DFT results

mBEEF predicts that the Sc-Ni-Zn-Au compound Sc2Ni8ZnAu (P-4m2, no. 115) (superlattice, 1/1 stacking) (remark: doubtful: it includes the strain energy of another functional's geometry) has an E_form of -0.43 eV atom⁻¹.
r²SCAN+SOC predicts that the Sr-Ag-In-Sn compound SrAgIn2Sn (I4mm, no. 107) has an E_form of -0.44 eV atom⁻¹.
GGA-PBEsol predicts that ordered Ta0.5Nb0.5B2 (P6/mmm, no. 191) (superlattice, 1/1 stacking) has an E_form of -0.76 eV atom⁻¹.
GGA-PBEsol gives Hf2CoNi (P21/m) an E_form of -0.49 eV atom⁻¹.
r²SCAN+D3(BJ)-ATM predicts that the Pd-Pt-Cu compound Pd3Pt3Cu4 (P2/m, no. 10) (superlattice, 1/1 stacking) has an E_form of -0.05 eV atom⁻¹.
GGA-PBEsol gives the Pd-Al compound Pd2Al (I4/mcm, no. 140) an E_form of -0.67 eV atom⁻¹.
MS-B86bl gives AgAuC2O6 (R32, no. 155) (superlattice, 2/2 stacking) (remark: doubtful: it includes the strain energy of another functional's geometry) an E_form of -0.54 eV atom⁻¹.
PET-MAD-S 1.6 (machine-learned potential) predicts that ZrNbMo2Si2 (Pmn21) has an E_form of -0.67 eV atom⁻¹.
GGA-PBEsol gives ordered Mg0.75Zn0.25S0.5Te0.5 (Pmm2, no. 25) an E_form of -0.94 eV atom⁻¹.
DFT-LDA gives the Nb-Zn-Cd compound NbZnCd2 (P4/mmm, no. 123) (remark: doubtful: it includes the strain energy of another functional's geometry) an E_form of 0.04 eV atom⁻¹.
r²SCAN+rVV10 gives ordered Hf1.5Zr1.5Ru2Ir (P4/mmm, no. 123) (superlattice, 1/1 stacking) (remark: doubtful: it includes the strain energy of another functional's geometry) an E_form of -0.85 eV atom⁻¹.
GGA-PBEsol predicts that TiWSi2O8 (Pmm2) (2 + 2 superlattice) has an E_form of -2.56 eV atom⁻¹.
r²SCAN+rVV10 gives Ti2CdAu (P4mm) (1 + 1 superlattice) (remark: doubtful: it includes the strain energy of another functional's geometry) an E_form of -0.27 eV atom⁻¹.
GGA-PBEsol predicts that ZrNi2Ge2 (I4/mmm) has an E_form of -0.64 eV atom⁻¹.
r²SCAN gives the Ti-Al-Pt compound Ti2Al3Pt3 (R-3m, no. 166) (superlattice, 1/1 stacking) an E_form of -0.81 eV atom⁻¹.
GGA-PBEsol gives ordered TlAlPSb0.5As0.5 (Pm, no. 6) (superlattice, 2/2 stacking) an E_form of -0.04 eV atom⁻¹.